formula & system & method & remark & harmonic free energy of adsorption at 10 Pa (200 °C) [eV] & harmonic free energy of adsorption at 10 Pa (300 °C) [eV] & harmonic free energy of adsorption at 10 Pa (400 °C) [eV] \\
\hline
C2H2 adsorbed on Ru(10-11) & - & RPBE//rev-vdW-DF2 & the same calculation in rev-vdW-DF2 missed its lab check on binding energies & -1.40 & -1.15 & -0.89 \\
cyclic CH(CH$_3$)CH$_2$CH$_2$CH$_2$CH$_2$ adsorbed on the Pt(111) surface & - & r2SCAN+rVV10//rev-vdW-DF2 & the same calculation in rev-vdW-DF2 missed its lab check on binding energies & 0.22 & 0.47 & 0.72 \\
Al(CH3)ClI adsorbed on Al-terminated Al3Ti(110) & - & optB88-vdW//rev-vdW-DF2 & the same calculation in rev-vdW-DF2 missed its lab check on binding energies; some starts fell apart, so it may be short-lived & -0.52 & -0.25 & 0.02 \\
SiI$_2$ adsorbed on the Co/Si-terminated CoSi(100) surface & - & r2SCAN+rVV10//rev-vdW-DF2 & the same calculation in rev-vdW-DF2 missed its lab check on binding energies; some starts fell apart, so it may be short-lived; the slab's lower magnetic state isn't used & -2.65 & -2.38 & -2.11 \\
CH$_3$NHCHCH$_2$ adsorbed on the Ni(111) surface & - & rev-vdW-DF2 & this method missed its lab check on binding energies & -0.17 & 0.11 & 0.39 \\
CH$_3$N(CH$_3$)CHCHN(CH$_3$)CH$_3$ adsorbed on the Co(0001) surface & - & optB88-vdW//rev-vdW-DF2 & the same calculation in rev-vdW-DF2 missed its lab check on binding energies & -0.41 & -0.09 & 0.22 \\
Ir(C2H4)2Cp adsorbed on Ir(111) & - & optB88-vdW//rev-vdW-DF2 & the same calculation in rev-vdW-DF2 missed its lab check on binding energies & 0.31 & 0.60 & 0.90 \\
HF adsorbed on Al/Rh-terminated RhAl(110) & - & r2SCAN+rVV10//rev-vdW-DF2 & the same calculation in rev-vdW-DF2 missed its lab check on binding energies & 0.64 & 0.82 & 1.00 \\
cyclo[CH2CH2CH2CH2CH2] adsorbed on Si-terminated C49-TiSi2(021) (axes a < c < b) & - & r2SCAN+rVV10//rev-vdW-DF2 & the same calculation in rev-vdW-DF2 missed its lab check on binding energies & 0.75 & 0.98 & 1.20 \\
RhCp(CO)2 adsorbed on Si-terminated MnP-type RhSi(011) (axes b < a < c) & - & optB88-vdW//rev-vdW-DF2 & the same calculation in rev-vdW-DF2 missed its lab check on binding energies; some starts fell apart, so it may be short-lived & -0.59 & -0.30 & -0.01 \\
Ir(EtCp)(cod) adsorbed on Al/Ir-terminated IrAl(110) & cod: 1,5-cyclooctadiene & optB88-vdW//rev-vdW-DF2 & the same calculation in rev-vdW-DF2 missed its lab check on binding energies & 0.24 & 0.52 & 0.81 \\
CH$_2$NCCH adsorbed on the Ni/Si-terminated NiSi(111) surface & - & rev-vdW-DF2 & this method missed its lab check on binding energies & -2.20 & -1.88 & -1.57 \\